Computed values

| Compound | Symmetry | Case | Functional | Remark | Result |
|---|---|---|---|---|---|
| 3C-SiC (F-43m) with N on 3.12% of the C sites (1.5×10²¹ cm⁻³) | - | periodic array of neutral dopants, at the undoped r2SCAN lattice, no spin-orbit coupling | HSE06 on r²SCAN geometries | this method missed its lab check | calculated Δ(E_C − E_V) on doping for the host-like band edges -0.023 eV |
| isolated neutral He–Ir atom pair | - | energetically most favorable electronic state identified | scalar-relativistic r²SCAN | - | energy separation of the two lowest-lying electronic configurations found at an internuclear distance of 2.6 Å 0.03 eV; energy separation of the two lowest-lying electronic configurations found at an internuclear distance of 2.8 Å 0.02 eV |
| Al | Fm-3m | surface step with line direction [010] on the (100) plane, unreconstructed, monatomic step, from vicinal (301), terrace width 6.0 Å | r²SCAN+rVV10 on rescaled PBEsol geometries | rough, as it depends on the slab's thickness; such dipoles came out smaller than the few measured ones | step dipole moment per repeat unit (positive when it reduces the work function) 0.052 D |
| a-InGaZnO (In:Ga:Zn = 1:1:4) | - | Zn atom (bonded to 4 O; 3.98 Å from the defect) at an O vacancy holding one H (charge -1; as H on metal; the missing O was bonded to 1 In and 2 Zn; nearest metals Zn at 1.9 Å, Zn at 1.9 Å, In at 2.5 Å, Zn at 3.0 Å and Ga at 3.1 Å) | HSE06 on r²SCAN geometries | such values missed their lab check; a learned potential made the glass; metals trap two of the electrons, and in HSE06 such forms are almost never as stable as charge +1; includes a lasting rearrangement of the glass | C_Q(⁶⁷Zn) -35.6 MHz |
| interstitial O in a TiN(001)/m-ZrO2(010)/TiN(001) stack with an excess of 5.5 O per nm² | - | separation of 1.8 Å from the electrode's top atomic plane facing interface 2, areal concentration 9.2×10¹³ cm⁻² | LAK | one site in one model; the defect moves or rebonds away from this site | number of electrons donated to the metal gate by the defect, Bader partitioning -0.90; net atomic charge of O from Bader analysis -1.13 e |
| aqueous equilibrium [SnF3]⁻ + F⁻ ⇌ [SnF4]²⁻ | - | - | r²SCAN-D4/SMD//B3LYP-D4 with 12 explicit outer waters | the same calculation in ωB97M-V/SMD missed its lab check; the method's mean absolute error on like measurements is 1.9 log units | log10 of the complex formation constant at 25 °C -2.1 |
| an antiparallel bilayer of SnSe2 sliding from AbC AcB to AbC BaC stacking | - | under a vertical pressure of 1 GPa, sites lettered from the bottom, anions in capitals | rev-vdW-DF2 | not checked against measurements; sensitive to the choice of valence shells | formation energy of a shear domain wall within the FK model 0.970 eV/nm; tensile domain wall energy (Frenkel-Kontorova model) 1.571 eV/nm; tensile soliton width (Frenkel-Kontorova model) 3.96 nm |
| dissociative ionization of gas-phase MoF5Cl by electron impact to give MoF4Cl⁺ + F + 2e⁻ | - | - | ωB97M-V//ωB97X-D3(BJ) | not checked against measurements | 0 K thermochemical limit for the reaction 13.15 eV |
| clean Si(001)-2x1, rebonded SB-stepped | - | reaction AsH2C(CH3)3(g) → AsHC(CH3)3* + H* (dissociative adsorption) at the two atoms of the upper terrace's last dimer (bare Si and bare Si), 4.73 nm² supercell | r²SCAN+rVV10 | a bare dimer is flat rather than buckled in some state; the steps were kept buckled, though a level form with spins is lower in some methods | TS distance between the As and Si atoms that become bonded 2.39 Å; TS distance between the H and Si atoms that become bonded 2.17 Å; transition-state interatomic distance of the As–H bond broken in the reaction 1.63 Å; lower bound on the magnitude of the imaginary frequency at the transition state 751 cm-1 |
| a-InGaZnO4 (low density, 5.53 g/cc) | - | Ga atom (bonded to 4 O; 2.74 Å from the defect) at interstitial H (charge -1; as a hydroxyl; nearest metals Ga at 2.6 Å, Ga at 2.7 Å, Zn at 2.8 Å, In at 2.9 Å and In at 3.0 Å) | HSE06 on r²SCAN geometries | such values missed their lab check; a learned potential made the glass; metals trap two of the electrons, and in HSE06 such forms are almost never as stable as charge +1; includes a lasting rearrangement of the glass | nuclear quadrupole coupling constant C_Q of ⁷¹Ga 15.5 MHz |
| amorphous In-Zn mixed oxide with a molar In-to-Zn ratio of 1:1 | - | O atom (bonded to 2 In and 2 Zn; 3.08 Å from the defect) at interstitial H (charge -1; as a hydroxyl; nearest metals In at 2.6 Å, In at 2.6 Å, Zn at 2.7 Å, In at 2.7 Å and In at 2.9 Å) | LAK on r²SCAN geometries | such values missed their lab check; a learned potential made the glass; it may ionize in a larger cell; metals trap two of the electrons, and in HSE06 such forms are almost never as stable as charge +1 | C_Q(¹⁷O) 3.91 MHz |
| gas-phase reaction e + Ir(SiH3)(CO)3 → SiH3⁺ + Ir(CO)3 + 2e | - | - | ωB97M-V//ωB97X-D3(BJ) | not checked against measurements | 0 K thermochemical limit for the reaction 11.21 eV |
| the gas-phase reaction Pb(NEtMe)4 → Pb(NHMe)(NEtMe)3 + C2H4 | - | - | ωB97M(2)//PBE0-D3(BJ) | not checked against measurements | ΔH_rxn at 298 K 79.0 kJ/mol |
| Ca-Zr codoped zincblende GaN with 25% and 25% of the cations replaced, respectively | - | cell and ions relaxed to zero stress, single Ga24Ca12Zr12N48 SQS cell | r²SCAN+rVV10 | not checked against measurements | relative energy with respect to the wurtzite phase 111.4 meV per formula unit |
| BGe3Ta5 | P6_3/mcm | crystal structure from r2SCAN | hybrid DFT (HSE06) | - | (ρ₀λ)_a, constant mean free path 19.4 ×10⁻¹⁶ Ω m²; resistivity–mean free path product for transport along c, constant-λ approximation 12.7 ×10⁻¹⁶ Ω m²; ρ_0λ from the directionally averaged conductivity in the constant-mean-free-path approximation 16.5 ×10⁻¹⁶ Ω m² |
| Cu2O(100) with 5.6 bridging OH per 100 Å² (model for the native oxide on copper) | - | butanethiol adsorbed, at a gas pressure of 10 Pa, in a 1.43 nm² simulation cell | transition-state theory on rev-vdW-DF2//r²SCAN+rVV10 | not checked against measurements | base-10 logarithm of the equilibrium fractional coverage of the intact adsorbate at 250 °C, without reactions -7.5 |
| HfF4(100) | - | reaction Hf* + 4 F* + 2 pyridine(g) → Hf vacancy + HfF4(py)2(g) (py = pyridine) at a top Hf atom (originally bonded to 6 F), 1.52 nm² supercell | rev-vdW-DF2//r²SCAN+rVV10 | not checked against measurements | net reaction energy per atom removed 0.69 eV |
| surface step NH2* + O* ⟶ NH* + OH* on NbSi2(10-12) terminated by Si | - | - | RPBE//rev-vdW-DF2 | the surface itself rearranges; the barrier may be too low, as DFT didn't follow the whole path | activation energy relative to the separately adsorbed reactants 1.18 eV |
| ScCl3 + SiH2Cl2 → Sc(SiHCl2)Cl2 + HCl (silylation, gas phase) | - | - | ωB97M-V//ωB97X-D3(BJ) | not checked against measurements | Δ_rH(298 K) 152.0 kJ/mol; Gibbs free energy of reaction at 100 °C and 1 bar 153.9 kJ/mol; Gibbs free energy of reaction at 200 °C and 1 bar 154.9 kJ/mol; Gibbs free energy of reaction at 300 °C and 1 bar 155.8 kJ/mol; Gibbs free energy of reaction at 400 °C and 1 bar 156.7 kJ/mol |
| tBuCOOH adsorbed on bare θ-TaN(0001), ending in Ta | - | non-dissociative adsorption, θ = 1.12 nm⁻² | r²SCAN+rVV10 | the surface is metastable, as it has a lower form; at best metastable, as a reacted form is lower in r2SCAN+rVV10 | shortest bond length between an O atom of the adsorbate and an Ta atom of the surface 2.11 Å; shortest bond length between an C atom of the adsorbate and an Ta atom of the surface 2.20 Å; largest change in d(C–O) from the free to the adsorbed molecule 0.321 Å |
| alpha-quartz SiO2 | P3221 | interstitial F next to interstitial H, in its lowest form at each charge | DD-r²SCAN | the supercell may bias an open shell's anisotropy; not checked against measurements | lowest eigenvalue of the elastic dipole tensor in charge state +1, with the Fermi level at the VBM (positive for lattice expansion) -4.0 eV; elastic dipole P_mid (intermediate eigenvalue, positive for outward expansion of the crystal), charge +1, E_F = VBM -0.9 eV; largest principal value of the elastic dipole tensor in charge state +1 with the Fermi level at the VBM (positive for lattice expansion) 11.9 eV |
| gas-phase dissociation BMeBr → BBr + CH3 | - | - | r²SCAN-D4//ωB97X-D3(BJ) | not checked against measurements | bond dissociation energy at 0 K 3.05 eV |
| cation-anion co-doped m-ZrO2 (P21/c), Ga on 12.5% of cation sites, F on 6.25% of anion sites | - | cell and ions relaxed to zero stress, single Zr28Ga4O60F4 SQS cell | r²SCAN+rVV10 | - | average effective coordination number of Ga 5.0; mean bond length of gallium atoms 1.974 Å; average effective coordination number of Zr 6.5; mean bond length of zirconium atoms 2.130 Å; average effective coordination number of O 3.3; mean bond length of oxygen atoms 2.111 Å |
| zinc-blende AlAs | - | O in an interstitial position (O_{i}) | hybrid DFT (HSE06) | a further charge may be stable; a lower state may be missing; this method missed its lab check | max. stable charge state q 0.00 e; lowest stable defect charge state -2 e |
| the reaction MoO(NH)Cl* → MoOCl* + NH* on Mo/N-terminated β-Mo2N(001) | - | - | harmonic transition-state theory on r²SCAN+rVV10//rev-vdW-DF2 | the same calculation in rev-vdW-DF2 missed its lab check on barriers | log10(k_f/s⁻¹) at 200 °C 3.8; log10(k_f/s⁻¹) at 300 °C 5.4; log10(k_f/s⁻¹) at 400 °C 6.5; log10 k_b (s⁻¹ per site, unit coverages) at 300 °C 1.9 |
| amorphous TiO2 surface bearing 4.1 OH groups per nm² | - | (dimethylamino)trimethylsilane adsorbed, at a gas pressure of 10 Pa, in a 1.46 nm² simulation cell | transition-state theory on optB88-vdW//r²SCAN+rVV10 | not checked against measurements; one patch of a glass that a learned potential made | base-10 logarithm of the equilibrium fractional coverage of the intact adsorbate at 250 °C, without reactions -3.9 |
| vacant O site near the junction of GeO2 with the (001) surface of Ge | - | d = 0.1 Å from interface 2 into a-GeO2, local coordination 2 × Ge | hybrid DFT (HSE06) | one site in one model | net spin magnetic moment in charge state -1 1 Bohr magnetons; smallest Ge-Ge interatomic distance across the vacant site (charge state -1) 3.59 Å; largest atomic Hirshfeld spin population, on Ge, charge state -1 0.51 Bohr magnetons |
| gaseous VBr4 | - | - | ωB97M-V//PBE0-D3(BJ) | - | ground-state spin multiplicity (2S+1) 2 |
| (110)-stacked superlattice of SrO and BaO, both in the sodium chloride structure | - | 2 and 2 cation planes in turn, stress-free, space group Pmmn, pseudocubic axes a ≤ b, single domain at 0 K and fixed strain | r²SCAN+rVV10 with PBEsol's Born charges and ε∞ | not checked against measurements | out-of-plane dielectric constant between fields of ±1 MV/cm 27.1; electric-field-induced polarisation along the stacking direction at 1 MV/cm 2.31 μC/cm2; energy stored per unit volume at 1 MV/cm along the layer normal 1.15 J/cm³ |
| amorphous In-Ga mixed oxide with a molar In-to-Ga ratio of 1:1 | - | Ga atom (bonded to 4 O; 3.11 Å from the defect) at an O vacancy (charge 0; the missing O was bonded to 2 In and 1 Ga; nearest metals In at 1.8 Å, In at 2.3 Å, Ga at 3.0 Å, Ga at 3.1 Å and Ga at 3.3 Å) | LAK on r²SCAN geometries | such values missed their lab check; a learned potential made the glass; the sign means little, as η is near 1 | nuclear quadrupole coupling constant C_Q of ⁷¹Ga -12.4 MHz |
| CHC on Hf/N-terminated HfN(100) | - | - | r²SCAN+rVV10//rev-vdW-DF2 | the same calculation in rev-vdW-DF2 missed its lab check; the program warned about an electronic state | E_f (vs. CH4(g), H2(g)) 3.15 eV |
| RhSi | Pnma | C in an interstitial position (C_{i}) | RPBE | not checked against measurements | E_f − E_f,min for C sites, Rh-rich limit bounded by zero native defect formation energy 1.38 eV; E_f − E_f,min for C sites, Si-rich limit bounded by zero native defect formation energy 0.96 eV; relative formation energy of C (most stable site = 0) at chemical potentials midway between the two limits 0.00 eV |